First-principles data

Crystal; Symmetry; System; Theory; Remark; Result
Co₂C; Pnnm; -; RPBE; -; N(E) within ~0.2 eV of EF 0.803 states/eV per atom
TiMoN; I-4m2; (100) surface, 4.2 Å film; optB88-vdW; -; N(E) within ~0.2 eV of EF 0.771 states/eV per atom
TiWSi₄ (110) surface; F222; 8.1 Å thick film; optB88-vdW; -; N(E) within ~0.2 eV of EF 0.500 states/eV per atom
TiNbN₂ (112̄0) surface; P6̄m2; 8.7 Å thick film; r2SCAN; -; N(E) within ~0.2 eV of EF 0.595 states/eV per atom
C49 TiSi2; Cmcm; (001) surface, 7.1 Å film; r2SCAN+rVV10; -; N(E) within ~0.2 eV of EF 0.422 states/eV per atom
RuNiSi₂; -; (110)-oriented slab, thickness ≈ 8 Å, V substituted for the outermost Ru; r2SCAN+rVV10; -; "N(E) within ~0.2 eV of EF 0.378 states/eV per atom; degree of spin polarisation around EF -4.79 %; max. atomic spin moment ms 1.697 μ_B"
TaGe2; -; (0001) film, about 11 Å thick, with As for the outermost Ge; PBE; -; N(E) within ~0.2 eV of EF 0.328 states/eV per atom
B2 RuTi (110) surface; -; 8.6 Å thick film; PBE; -; N(E) within ~0.2 eV of EF 0.718 states/eV per atom
HfTe₂; P3̄m1; -; LDA; -; "N(E) within ~0.2 eV of EF 0.309 states/eV per atom; avg. Fermi velocity vF 5.608 10⁵ m/s"
RuNiCu (110) surface; I4mm; 9.1 Å thick film; PBEsol; -; N(E) within ~0.2 eV of EF 1.469 states/eV per atom
WMoSi4; P4/mmm; -; PBE; -; N(E) within ~0.2 eV of EF 0.092 states/eV per atom
MnP-type IrSi; Pnma; -; PBEsol; -; N(E) within ~0.2 eV of EF 0.376 states/eV per atom
Ti₂SiGe (100) surface; C2/m; 4.4 Å thick film; WC; -; N(E) within ~0.2 eV of EF 0.509 states/eV per atom
WCoCuAl (110) surface; P4mm; 3.9 Å thick film; LDA; -; "N(E) within ~0.2 eV of EF 0.933 states/eV per atom; degree of spin polarisation around EF -46.32 %; max. atomic spin moment ms 0.750 μ_B"
TaC; -; (110) film, about 8 Å thick, with Nb for the outermost Ta; r2SCAN; -; N(E) within ~0.2 eV of EF 0.293 states/eV per atom
tetragonal rutile VO₂; -; -; r2SCAN; -; "N(E) within ~0.2 eV of EF 0.431 states/eV per atom; degree of spin polarisation around EF 100 %; max. atomic spin moment ms 1.107 μ_B"
TiPtSiGe; Pmc21; (010) surface, 19.6 Å film; PBE; -; N(E) within ~0.2 eV of EF 0.659 states/eV per atom
ZrTiSi₂; P2₁/m; -; r2SCAN; -; N(E) within ~0.2 eV of EF 0.274 states/eV per atom
Co2FeSi; Fm-3m; (110) surface, 7.8 Å film; WC; -; "N(E) within ~0.2 eV of EF 0.621 states/eV per atom; degree of spin polarisation around EF -17.76 %; max. atomic spin moment ms 2.865 μ_B"
WCrSi₄ (100) surface; C2/m; 15.3 Å thick film; rev-vdW-DF2; doubtful; N(E) within ~0.2 eV of EF 0.422 states/eV per atom
HfTiMo₂Si₄; C2/m; -; r2SCAN; -; N(E) within ~0.2 eV of EF 0.230 states/eV per atom
PtNiGeSi (100) surface; Pmn2₁; 7.1 Å thick film; PBE; -; N(E) within ~0.2 eV of EF 0.458 states/eV per atom
CoCu₂ (100) surface; I4/mmm; 6.1 Å thick film; PBE; -; "N(E) within ~0.2 eV of EF 0.869 states/eV per atom; degree of spin polarisation around EF -61.53 %; max. atomic spin moment ms 1.803 μ_B"
MnVSi2; P21; -; PBE; -; "N(E) within ~0.2 eV of EF 0.753 states/eV per atom; degree of spin polarisation around EF 4.72 %; max. atomic spin moment ms 0.834 μ_B"